{"formula": "triclinic YInSiGeO₇", "sg": "P1, #1", "xc": "SCAN", "remark": "doubtful: it includes the strain energy of another functional's geometry", "mixing energy relative to YInGe₂O₇ and YInSi₂O₇ in the C2 structure [meV atom⁻¹]": 5.978}